We ran r²SCAN + T-matrix and Boltzmann transport on Mg on Al's site in alpha-Al2O3 (space group R-3c) (charge -1, no free-carrier scattering, 1e20 defects/cm³, 300 K, relaxation-time approximation) (remark: this method missed its lab check on dopants that give free carriers; the defect's scattering is probably a little low) and found that its ν at 50% cumulative κL is 4.8 THz and its phonon mean-free-path threshold below which 50% of heat conduction occurs is 54 nm.
When a vacancy on Si's site in 4H-SiC (space group P63mc) (4H polytype, hexagonal (h) Si site, charge +2, no free-carrier scattering, 1e20 defects/cm³, 300 K, relaxation-time approximation) is calculated with HSE06 (partly with r²SCAN force constants) + T-matrix and Boltzmann transport (remark: the same calculation in r2SCAN missed its lab check on dopants that give free carriers; the defect's scattering is probably a little low; the change in the bonds probably reaches beyond the atoms calculated; from a small supercell, whose images affect the defect strongly; a lower structure may have been missed; this charge state may not be the stable one), the ν at 50% cumulative κL is 2.4 THz and the phonon mean-free-path threshold below which 50% of heat conduction occurs is 1800 nm.
When a vacancy on O's site in alpha-Ga2O3 (space group R-3c) (charge +2, no free-carrier scattering, 1e20 defects/cm³, 300 K, relaxation-time approximation) is calculated with PBEsol (partly with r²SCAN force constants) + T-matrix and Boltzmann transport (remark: the same calculation in r2SCAN missed its lab check on dopants that give free carriers; the defect's scattering is probably a little low; the change in the bonds probably reaches beyond the atoms calculated; a lower structure may have been missed; this charge state may not be the stable one), the ν at 50% cumulative κL is 2.4 THz and the phonon mean-free-path threshold below which 50% of heat conduction occurs is 55 nm.
When a selenium substitutional (SeC) in cubic diamond (carbon) (neutral defects, 1 × 10²⁰ cm⁻³, 300 K, RTA) is calculated with HSE06 (partly with r²SCAN force constants) + T-matrix and Boltzmann transport (remark: the same calculation in r2SCAN missed its lab check; from a small supercell, whose images affect the defect strongly; rough, as an atom is too loosely held to be harmonic; rough, as it relaxed to another structure than r2SCAN's; that move may be an artifact of one k-point; rough, as its distortion may be an artifact of one k-point), the ν at 50% cumulative κL is 16 THz and the phonon mean-free-path threshold below which 50% of heat conduction occurs is 54 nm.
We ran PBEsol (partly with r²SCAN force constants) + T-matrix and Boltzmann transport on carbon substituting for aluminum (CAl) in w-aluminum nitride (defect charge +1, conc. 1E20 cm-3, temp. 300 K, relaxation-time approx., w/o free-carrier scattering) (remark: the same calculation in r2SCAN missed its lab check on dopants that give free carriers; the defect's scattering is probably a little low) and found that its ν at 50% cumulative κL is 4.0 THz and its phonon mean-free-path threshold below which 50% of heat conduction occurs is 450 nm.